Simulation summary

Calculations on Bi2CoTi4 (I4/mcm) with vdW-DF3-opt1 yield a DOS near E_F (about ±0.4 eV) of 0.971 states/eV per atom.

With GGA-PBEsol, we obtain for Zn substituting for Tl in PdTl2Br2Cl4 (I4/mmm) (1 in 8) a substitutional energy of 1.00 eV.

Calculations on As2Au2BiPd2SbSr2 (Imma) with rVV10 (remark: doubtful: it includes the strain energy of another functional's geometry) yield a mixing energy relative to SrPdAuAsSb and SrPdAuAsBi in the P4/nmm structure of -3.120 meV atom⁻¹.

With r²SCAN, we obtain for WMoGeSi3 (P4mm) an a-axis lattice constant of 3.236 Å and a c lattice constant of 7.915 Å.

With LDA, we obtain for a neutral vacancy on the Au sublattice (4-fold site) in Au3Ba2MgZn4 (P-4m2) (supercell of 30 atoms) a DOS near E_F (about ±0.4 eV) of 0.535 states/eV per atom.

Calculations on a Ge atom occupying a Ga lattice site in AlAs3Ga2 (I-4m2) ((001)-oriented, in-plane biaxial strain of -1.2%, 1 of 10 sites doped) with SCAN yield a computed largest gap near E_F of 0.878 eV and a computed E_gap (HOMO-LUMO) of 0.000 eV.

Calculations on a neutral Sb-on-Zn antisite in Cs2K2ZnSb2 (R-3m) (28-atom cell) with r²SCAN+D4 yield a total spin moment per cell of 1 μB and a maximum spin magnetic moment on a single atom of 0.205 μB.

Calculations on Mg5O6V (C2/m) with HSEsol yield a computed bandgap energy of 2.91 eV.

With HSE, we obtain for a Cd atom occupying an Al lattice site in Al2C (P-3m1) (on 1 of 18 sublattice sites) (remark: doubtful: it includes the strain energy of another functional's geometry) a substitutional energy of 2.42 eV.

With r²SCAN+rVV10, we obtain for a Bi atom occupying a Te lattice site (site 3 of 3) in CdSeTe3Zn3 (R3m) (on 1 of 12 sublattice sites) (remark: doubtful: the moment doesn't fit the electron count, so bands are partly filled on this k-mesh) a total spin moment per cell of 0.560 μB and a maximum spin magnetic moment on a single atom of 0.124 μB.

With HSE, we obtain for the (010) face of AuIn4IrSr2 (Amm2) (t_film = 9.0 Å) a WF of 3.46 eV.

With r²SCAN, we obtain for a C atom occupying a N lattice site (next to 4 Ti and 2 Zr) in HfN6Ti3Zr2 (P2/m) (on 1 of 12 sublattice sites) a DOS near E_F (about ±0.4 eV) of 0.390 states/eV per atom.

Calculations on neutral antisite Ti on the Mn sublattice in MnRuSiTi (F-43m) (supercell of 32 atoms) with r²SCAN yield an average outward relaxation of the first-neighbor shell around the defect of 0.088 Å and a greatest distance moved by any host atom of 0.092 Å.

With GGA-PBEsol, we obtain for the (110) face of MgRhZr2 (P4mm) (t_film = 9.1 Å) a DOS near E_F (about ±0.2 eV) of 0.848 states/eV per atom.

Calculations on a S atom occupying a N lattice site (next to 3 Mo and 3 V) in Mo5N8V3 (P-3m1) (on 1 of 16 sublattice sites) with r²SCAN yield an a-axis lattice constant of 5.717 Å, a c lattice constant of 5.539 Å, an avg. dopant–NN distance (6 neighbors) of 2.347 Å and a volume change per atom of 3.579 %.

Calculations on Mg2RhSn (P63/mmc) with HISS (remark: doubtful) yield a DOS near E_F (about ±0.4 eV) of 0.287 states/eV per atom.

Calculations on a Pt atom occupying a Ru lattice site in BGa2Ru2Y (P4/mmm) (on 1 of 8 sublattice sites) with HSE yield a DOS near E_F (about ±0.4 eV) of 0.240 states/eV per atom.

With GGA-PBEsol, we obtain for a neutral vacancy on the Sc sublattice (site 5 of 6) in InN8Sc6Y (R3m) (supercell of 48 atoms) (remark: doubtful: the moment doesn't fit the electron count, so bands are partly filled on this k-mesh) a total spin moment per cell of 1.435 μB and a maximum spin magnetic moment on a single atom of 0.266 μB.

Calculations on the (100) surface of LaAu2ZnAl (I-4m2) (4.2 Å film) with r²SCAN+SOC yield a WF of 3.94 eV.

With GGA-PBEsol, we obtain for the (010) face of As3SnZn2 (Cc) (t_film = 12.2 Å) a computed bandgap energy of 0.00 eV.

With r²SCAN, we obtain for an Ir atom occupying an Al lattice site in AlO4W (C2/m) (on 1 of 8 sublattice sites) an a-axis lattice constant of 9.185 Å, a b of 5.725 Å, a c lattice constant of 4.591 Å, an avg. dopant–NN distance (6 neighbors) of 2.019 Å and a volume change per atom of 1.557 %.

With GGA-PBEsol, we obtain for the (101) face of Ni2Ti3W (P4/mmm) (t_film = 11.7 Å) a WF of 4.19 eV.

With HISS, we obtain for BaGe7P12 (R-3) an incompressibility of 55 GPa.

With r²SCAN, we obtain for AsGe2Si13 (P1) (two solute atoms near each other) a minimum As–As separation of 2.822 Å.